According to r2SCAN meta-GGA, a free-standing 0.95 nm thick (111) film of Au in Fm-3m (4 atomic layers, 300 K, current along [1-21]) (remark: not checked against measurements) has a ballistic conductance per unit width for a Fermi level shift of -0.2 eV of 10.4 G₀/nm, a ballistic conductance per unit width for a Fermi level shift of -0.1 eV of 10.5 G₀/nm, a ballistic conductance per unit width for a Fermi level shift of +0.1 eV of 10.9 G₀/nm and a ballistic conductance per unit width for a Fermi level shift of +0.2 eV of 11.0 G₀/nm.
According to PBEsol ΔSCF on r²SCAN+rVV10 geometries, a surface Si atom (bonded to 3 N, and to O of the adsorbate; 0.6 Å below the adsorbate-free surface's top heavy atom) beside adsorbed atomic O on adsorbate-free β-Si3N4(0001) (coverage 0.67 × 10¹⁴ cm⁻²) (remark: its lab check passed, but had no case like this; the surface is metastable, as it has a lower form; a bond of the surface opens) has a binding energy Eb of the silicon 2p3/2 level with respect to the vacuum level of the surface without adsorbates (calibrated to one measured line) of 108.05 eV and a XPS chemical shift of Si 2p3/2 from the substrate component of 1.32 eV.
At the r²SCAN+rVV10 level, iron cluster (n = 3) on a monolayer MoS2 support (remark: this method missed its lab check; reactions weren't searched for, so a lower one may exist) shows an energy of the surface-bond-breaking configuration relative to the lowest-energy intact configuration of -2.66 eV.
At the a mean-field microkinetic model on rev-vdW-DF2 (worse than guessing on published processes) level, thermal ALD of TiSi2 films on a (021)-oriented, Si-terminated C49-TiSi2 substrate (axes a < c < b) by successive exposures to TiI4 and Si3H8 (doses: 10 Pa for 2 s then 100 Pa for 10 s, with 5 s purges) (remark: this model missed its lab check; some by-products' volatility is assumed; no growth of TiSi2; that may be false, as this functional puts deposition too far uphill) shows a net GPC (Si, 200 °C) of 0.068 atoms/nm² and a net GPC (Ti, 200 °C) of 0.034 atoms/nm².
At the ωB97M-V/C-PCM//B3LYP-D4 level, the aqueous conversion of H3PO4 and SiBr(SiH3)3 into HBr and Si(SiH3)3(OP(O)(OH)2) (solutes in molecular (undissociated) form, 1 M in pure water, implicit solvation only) (remark: checked against only a few measurements) shows a reaction free energy at 25 °C of 22.3 kJ mol⁻¹.
According to r²SCAN+rVV10 with spin–orbit coupling, Pd_Pt point defect in suspended monolayer 1T-PtS2 (remark: such values missed their lab check) has a (0/1-) thermodynamic transition level above the valence band edge of 2.05 eV, a (0/1-) thermodynamic transition level below the conduction band edge of -0.04 eV and a (0/-1) charge transition level relative to the vacuum level of -4.54 eV.
According to LAK on r²SCAN geometries, F-43m 3C-SiC with B impurities filling 6.25% of the C sites (N_B = 3.0×10²¹ cm⁻³) (periodic dopants in the neutral charge state, lattice vectors of the r2SCAN-relaxed undoped host, spin-orbit effects omitted) (remark: the same calculation in HSE06 missed its lab check) has a hole optical mass from rigid-band filling of the pure host to the same carrier concentration of 0.736 m0 and a bare plasma frequency ωp of the pristine host under rigid-band p-type doping to the same carrier density of 2.38 eV.
At the PBE0-D3(BJ) level, gaseous ZnEt shows a μ of 0.60 D, an orbital energy of the HOMO of -4.97 eV, a theoretical HOMO-LUMO separation of 2.91 eV, a zero-point correction of 166.1 kJ mol⁻¹, a standard entropy S° at 298 K of 299 J/(mol K) and an ω of the strongest IR band (harmonic) of 1121 cm⁻¹.
At the r2SCAN meta-GGA level, Ti_Ga in GaP (gallium(III) phosphide) (ground-state configuration in each charge state) (remark: not checked against measurements) shows a lowest eigenvalue of the elastic dipole tensor in charge state 0 (positive for lattice expansion) of 2.6 eV, a median of the three elastic dipole tensor eigenvalues for the defect with charge 0 (positive when the crystal tends to expand) of 2.6 eV and a highest principal component of the elastic dipole tensor, P_max (charge state 0, positive for expansion of the host) of 4.5 eV.
According to HSE06 on r²SCAN+rVV10 geometries, the 8-formula-unit cell of α-PbO2-phase TiO2 containing 1 In and 1 V in place of Ti atoms (energetically preferred among sampled configurations, mechanically free) (remark: the same calculation in r2SCAN+rVV10 missed its lab check; these methods wrongly put other TiO2 phases below rutile; the α-PbO2-type cell's phonons weren't tested) has a relative energy (rutile = 0) of -31.8 meV per formula unit.
According to r²SCAN+rVV10, As on Se's site in free-standing monolayer 1T-ZrSe2 (remark: depends on the cell's size; such values missed their lab check) has a (2+/1+) thermodynamic transition level above the valence band edge of -0.31 eV, a (2+/1+) thermodynamic transition level below the conduction band edge of 1.15 eV and a (+2/+1) charge transition level relative to the vacuum level of -6.30 eV.
At the r²SCAN+rVV10 on rev-vdW-DF2 geometries level, an ordered monolayer of the thiol C12H23F3S (R-SH → RS* + ½ H2, R = 12,12,12-trifluorododecyl) on pristine (110) facet of W (3.54 × 10¹⁴ molecules/cm², 1 per cell) (remark: not checked against measurements) shows a ΔE_rxn per molecule (vs uncoated surface + gas, negative if favourable) of -3.62 eV and a work function of the bare surface of 5.02 eV.
At the rev-vdW-DF2 level, the reaction TaF5(g) + 13/4 SiH3CH3(g) → TaSi2(s) + 5/4 SiF4(g) + 13/4 H2(g) + 13/4 CH4(g) (remark: this method missed its lab check, putting depositions too far uphill) shows an E_elec(products) − E_elec(reactants) of -3.70 eV, a reaction free energy at 200 °C with each gas at 1 bar of -5.05 eV, a reaction free energy at 300 °C with each gas at 1 bar of -5.34 eV and a reaction free energy at 400 °C with each gas at 1 bar of -5.63 eV.
At the PBEsol (partly with r²SCAN force constants) + T-matrix and Boltzmann transport level, Mo_Al in AlN (aluminium nitride) (defect conc. 1E20/cm3, q = +1, 2 unpaired e⁻, directional avg., excl. free-carrier scattering) (remark: the same calculation in r2SCAN missed its lab check on dopants that give free carriers; leaves out scattering by the defect's spin or reorientation) shows a κL (300 K, defect mass perturbation only) of 144 W/m-K.
At the LDA on r²SCAN+rVV10 geometries level, a 180° domain wall on the (110) plane of Pca2_1 ZrO2 (with the tetragonal pattern reversed and the polar layers in register) (remark: not checked against measurements) shows a domain wall formation energy (DWE) of 151.4 mJ/m² and an activation energy for concerted one-step motion of the full wall with oxygen crossing the cation plane of 38.2 mJ/m².
At the PW6B95-D3(BJ)//ωB97X-D3(BJ) level, the entrance-channel complex of the gas-phase MoO2Br2 + Si(OH)(OSiH3)3 → MoO2(OH)Br + SiBr(OSiH3)3 reaction (singlet; second reactant: a molecular model of a lone silanol; surface modeled: silica) (remark: not checked against measurements) shows a H − H(separated reactants) at 298 K of -47.1 kJ mol⁻¹.
According to r2SCAN meta-GGA, monoclinic (P21/c) Hf0.5Zr0.5O2 with Sc on 6.25% of the cation sites and W on 3.12% of the cation sites (stress-free, one quasi-random Zr15Hf14Sc2WO64 cell) (remark: not checked against measurements) has a one third of the trace of the optical dielectric tensor of 4.77.
According to a collision-limit estimate on ωB97M(2)//PBE0-D3(BJ), the gas-phase reaction BMe2F → BMeF + Me (remark: not checked against measurements) has a log10 k∞ (s⁻¹), upper bound, 200 °C of -30.7, a log10 k∞ (s⁻¹), upper bound, 300 °C of -22.0 and a log10 k∞ (s⁻¹), upper bound, 400 °C of -16.0.
At the HSE06 on r²SCAN geometries level, an O atom (bonded to 1 In, 1 Ga and 1 Zn; 2.80 Å from the defect) at an O vacancy holding two H (charge 0; as two H on metals; the missing O was bonded to 2 In, 1 Ga and 1 Zn; nearest metals In at 2.1 Å, Zn at 2.2 Å, Ga at 2.3 Å, In at 2.6 Å and Zn at 3.0 Å) in glassy InGaZnO4 (remark: such values missed their lab check; a learned potential made the glass) shows a ¹⁷O quadrupolar coupling constant C_Q of 5.02 MHz.
According to rev-vdW-DF2, a single W-for-S substitution in a freestanding 2H-WS2 monolayer strained in plane to εxx = εyy = +2% (remark: not checked against measurements) has an energy of formation of the charge-neutral defect, using elemental bcc W and α-phase S as references of 6.80 eV, a formation energy of the neutral defect under W-rich conditions of 5.57 eV and a formation energy of the neutral defect under S-rich conditions of 9.25 eV.
According to PBEsol ΔSCF on r²SCAN+rVV10 geometries, a surface Mg atom (bonded to 5 O, and to N of the adsorbate; 0.1 Å above the adsorbate-free surface's top heavy atom) beside intact adsorbed NH3 on clean MgO(100) (coverage 0.71 × 10¹⁴ cm⁻²) has a XPS chemical shift of Mg 2p3/2 from the substrate component of 0.41 eV.
According to r²SCAN+rVV10, AlMe2Cl adsorbed on bare β-Ga2O3(010) (coverage 0.73 per nm², intact) (remark: not checked against measurements; counts from the monomer, though the vapour can be largely dimers; the surface is metastable, as it has a lower form; at best metastable, as a reacted form is lower in r2SCAN+rVV10) has an adsorption energy, defined as E(adsorbate/surface) − E(surface) − E(free adsorbate) of -3.15 eV.
At the r²SCAN+rVV10 level, a Cl atom (bonded to Al and 2 Ru of the surface) of reacted SiH2Cl2 (split into ClSi (on Ru), 2 × H (on Ru) and Cl (on Al and Ru)) on bare RuAl(110) (coverage 1.00 per nm²) (remark: other products may be lower) shows an adsorbate–surface Cl–Al bond length of 2.43 Å, a closest Cl–Ru contact distance to the surface of 2.47 Å, a Cl-Ru bond length to surface (max) of 2.48 Å and a z − z(top heavy atom of the adsorbate-free surface) of 1.9 Å.
At the B2GP-PLYP-D3(BJ)//ωB97X-D3(BJ) level, gas-phase MoI4 fragmenting into MoI3 and atomic iodine (remark: not checked against measurements) shows a dissociation energy at 0 K of 2.65 eV.
At the rev-vdW-DF2 level, the band of the bend of OH bonded to Si (mixed with the Si-O stretch of OH bonded to Si; motion of the slab's own bonds; one mode per cell) at the reacting site after the step O-H* + SiCl4 → O-SiCl3* + HCl on amorphous SiO2 with 4.1 OH/nm² (1.5 nm² surface cell) (remark: not checked against measurements; one small patch, and a learned potential made the glass; the product may have lower forms; less sure, as it couples to atoms that were held) shows an IR band intensity per simulation cell (electric field along the surface normal) of 3.9 km/mol.
According to B2GP-PLYP-D3(BJ)//ωB97X-D3(BJ), the gas-phase dissociative electron attachment e⁻ + dmamp → (CH3)2NCH2C(O)CH3 + CH3⁻ (parent molecule: 1-dimethylamino-2-methyl-2-propoxyl radical) (remark: not checked against measurements) has a thermochemical reaction threshold ΔE(0 K) of 0.04 eV.
According to rev-vdW-DF2, *CF2O → *CF2 + *O over Cu(111) has a transition-state O–C bond length for the bond being broken of 2.24 Å, an absolute value of the transition-state imaginary frequency, frozen slab of 145 cm⁻¹, a Bader charge on the adsorbate in the transition state (net) of -1.01 e and a ZPE(TS) − ZPE(reactant state) of -0.08 eV.
According to HSE06 (relaxed in HSE06) + transition-state theory with r²SCAN prefactors, oxygen vacancy in amorphous In–Ga–Zn–O (In:Ga:Zn = 1:1:4) (structure 1, 156 atoms per cell) (remark: a learned potential made the glass; not checked against measurements; the highest saddle's energy is only estimated) has an Ea from an Arrhenius fit of the defect diffusivity over 100–400 °C, charge state +2 of 1.67 eV and a log10 of the diffusion prefactor in cm²/s (charge +2, 100 to 400 °C) of -1.6.
According to ωB97M-V//ωB97X-D3(BJ), the gas-phase dissociation WCl5(SMe2) → WCl4(SMe2) + Cl (remark: not checked against measurements) has a dissociation energy at 0 K of 2.49 eV.
According to RPBE ΔSCF on r²SCAN+rVV10 geometries, a Cl atom (bonded to Mo; one of 2 alike) of intact adsorbed MoCl5 on (2×2)-O/Ru(0001) (0.25 ML, hcp hollow) (coverage 0.99 × 10¹⁴ cm⁻²) (remark: its lab check passed, but had no case like this; at best metastable, as a reacted form is lower) has a Cl 2p3/2 binding energy (referenced to the Fermi level, calibrated to one measured line) of 197.20 eV.
At the r²SCAN with HSE06 band edges level, Be_Ti in anatase (titania) (remark: the host's gap is unsure; the carriers probably lie mostly on the host's atoms) shows a (4+/1+) thermodynamic transition level above the valence band edge of 1.03 eV and a (4+/1+) thermodynamic transition level below the conduction band edge of 2.60 eV.
According to r2SCAN meta-GGA, a freestanding 0.51 nm thick membrane with (111) surface orientation, made of CoSi (cobalt monosilicide) in P2_13, no. 198 (Co-terminated upper face with the next Si layer 0.71 Å below the cut, dissimilar lower face, 8 atomic layers) (remark: not checked against measurements; magnetic here, unlike the bulk, perhaps spuriously) has an excess energy with respect to bulk at 0 K of 0.584 eV/atom and an excess energy per unit nominal surface area at 0 K of 2.25 J/m².